Simulation summary

When the (0 0 1) surface plane of InAg2 [I41/amd, no. 141] (12.6 Å film) is calculated with PBEsol, the near-Fermi-level density of states (DOS, window half-width ≈ 0.2 eV) is 0.366 states/eV per atom.
We ran HSE06 on Ga3CoLa3Ge2 [P-62m, no. 189] and found that its near-Fermi-level density of states (DOS, window half-width ≈ 0.2 eV) is 0.303 states/eV per atom, its spin polarisation near the Fermi level is 35.28 % and its largest on-site spin moment is 1.541 μB.
When the (0 1 0) surface plane of Cu5IrZr6 [Cmmm, no. 65] (20.4 Å film) is calculated with HSE06, the near-Fermi-level density of states (DOS, window half-width ≈ 0.2 eV) is 0.764 states/eV per atom.
We ran MS-B86bl on the (1 0 0) surface plane of Sn2Ru [I4/mcm, no. 140] (15.9 Å film) and found that its near-Fermi-level density of states (DOS, window half-width ≈ 0.2 eV) is 0.707 states/eV per atom.
We ran LDA on the (1 1 0) surface plane of Ir4Mg [I4/m, no. 87] (17.2 Å film) and found that its near-Fermi-level density of states (DOS, window half-width ≈ 0.2 eV) is 0.811 states/eV per atom.
We ran WC on the (11-20) surface plane of Cu2YCaGe2 [P-3m1, no. 164] (4.2 Å film) and found that its near-Fermi-level density of states (DOS, window half-width ≈ 0.2 eV) is 0.568 states/eV per atom.
We ran r2SCAN+D4 on the (11-20) surface plane of Al2La3Mg [P-3m1, no. 164] (8.0 Å film) and found that its near-Fermi-level density of states (DOS, window half-width ≈ 0.2 eV) is 0.959 states/eV per atom.
When the (10-10) surface plane of InAuLu [P-62m, no. 189] (6.7 Å film) is calculated with r2SCAN (remark: doubtful), the near-Fermi-level density of states (DOS, window half-width ≈ 0.2 eV) is 0.628 states/eV per atom.
We ran HISS on the (10-10) surface of BaZn [P63/mmc] (12.0 Å film) and found that its near-Fermi-level density of states (DOS, window half-width ≈ 0.2 eV) is 0.670 states/eV per atom.
When the (11-20) surface plane of Bi2AuPt [R-3m, no. 166] (8.0 Å film) is calculated with PBEsol, the near-Fermi-level density of states (DOS, window half-width ≈ 0.2 eV) is 0.528 states/eV per atom.
When the (1 0 0) surface plane of Cr7V [I4/mmm, no. 139] (4.0 Å film) is calculated with HSE06, the near-Fermi-level density of states (DOS, window half-width ≈ 0.2 eV) is 0.848 states/eV per atom.
We ran r2SCAN on a (100) film of BaCaZn (about 14 Å thick (on the ordered crystal's own axes)) and found that its near-Fermi-level density of states (DOS, window half-width ≈ 0.2 eV) is 0.935 states/eV per atom.
When the (11-20) surface of W2Al [P-3m1] (13.3 Å film) is calculated with PBEsol, the near-Fermi-level density of states (DOS, window half-width ≈ 0.2 eV) is 0.653 states/eV per atom.
We ran HSE03+SOC on the (0 1 0) surface plane of MoNbTaP3 [Cm, no. 8] (9.8 Å film) and found that its near-Fermi-level density of states (DOS, window half-width ≈ 0.2 eV) is 0.472 states/eV per atom.
When the (1 1 0) surface plane of TaO [Pm-3m, no. 221] (9.9 Å film) is calculated with AM05, the near-Fermi-level density of states (DOS, window half-width ≈ 0.2 eV) is 0.556 states/eV per atom.
We ran HISS on the (1 1 0) surface plane of AuPt5 [P4/mmm, no. 123] (7.9 Å film) and found that its near-Fermi-level density of states (DOS, window half-width ≈ 0.2 eV) is 0.742 states/eV per atom.
When Ti4N3 [I4/mmm, no. 139] is calculated with r2SCAN+D3(BJ), the near-Fermi-level density of states (DOS, window half-width ≈ 0.2 eV) is 0.523 states/eV per atom.
We ran WC on a film with its surfaces parallel to the (100) planes of Sc5SiSe4 (about 9 Å thick ({310} on the underlying cubic axes)) and found that its near-Fermi-level density of states (DOS, window half-width ≈ 0.2 eV) is 0.502 states/eV per atom.
We ran HSE06 on In2Ti4Hf2C [I4/mmm, no. 139] and found that its near-Fermi-level density of states (DOS, window half-width ≈ 0.2 eV) is 0.554 states/eV per atom.
We ran PBEsol on the (0 0 1) surface plane of Al3Pt2Sr2 [C2/m, no. 12] (19.4 Å film) and found that its near-Fermi-level density of states (DOS, window half-width ≈ 0.2 eV) is 0.408 states/eV per atom.
When ZnRhRuV [F-43m, no. 216] is calculated with r2SCAN+SOC, the near-Fermi-level density of states (DOS, window half-width ≈ 0.2 eV) is 0.213 states/eV per atom and the average vF is 2.515 10⁵ m/s.
When the (101) surface of BaLa4 [I4/mmm] (3.7 Å film) is calculated with PBEsol, the near-Fermi-level density of states (DOS, window half-width ≈ 0.2 eV) is 2.527 states/eV per atom.
We ran PBEsol on the (0 1 0) surface plane of Al4Ni2ScCa [Amm2, no. 38] (8.0 Å film) and found that its near-Fermi-level density of states (DOS, window half-width ≈ 0.2 eV) is 0.627 states/eV per atom.
When MoW2Ta [P4mm, no. 99] is calculated with r2SCAN+D3(BJ)-ATM, the near-Fermi-level density of states (DOS, window half-width ≈ 0.2 eV) is 0.386 states/eV per atom and the average vF is 7.719 10⁵ m/s.
When the (0 0 1) surface plane of Ni4YP2 [P42/mnm, no. 136] (7.1 Å film) is calculated with PBEsol, the near-Fermi-level density of states (DOS, window half-width ≈ 0.2 eV) is 0.929 states/eV per atom.
We ran r2SCAN+SOC on InCu4 [Imma, no. 74] and found that its near-Fermi-level density of states (DOS, window half-width ≈ 0.2 eV) is 0.292 states/eV per atom.
We ran r2SCAN on the (1 1 0) surface plane of RhFeTi4 [P4/mmm, no. 123] (6.4 Å film) and found that its near-Fermi-level density of states (DOS, window half-width ≈ 0.2 eV) is 1.099 states/eV per atom.
We ran r2SCAN on Sn4AuNi2 [R-3m, no. 166] and found that its near-Fermi-level density of states (DOS, window half-width ≈ 0.2 eV) is 0.352 states/eV per atom.
When the (100) surface of Au5Zn2Ga2 [C2/m] (13.8 Å film) is calculated with HSEsol, the near-Fermi-level density of states (DOS, window half-width ≈ 0.2 eV) is 0.269 states/eV per atom.
When the (110) surface of IrNi3CuAl5 [P4mm] (4.1 Å film) is calculated with HSE06, the near-Fermi-level density of states (DOS, window half-width ≈ 0.2 eV) is 0.425 states/eV per atom.
When the (1 0 0) surface plane of rutile-type IrO2 (11.2 Å film) is calculated with LDA (remark: doubtful: the cells may differ in a second way, such as a distortion that only some of them made, so their differences needn't come from the stated change), the near-Fermi-level density of states (DOS, window half-width ≈ 0.2 eV) is 0.793 states/eV per atom.
We ran HSE06 on the (0 0 1) surface plane of Co5Se8 [F-43m, no. 216] (9.7 Å film) and found that its near-Fermi-level density of states (DOS, window half-width ≈ 0.2 eV) is 0.199 states/eV per atom.